First-principles data

With r²SCAN, we obtain for zirconium thallium carbide MAX phase a phonon-limited resistivity at 300 K of 15.1 μΩ cm.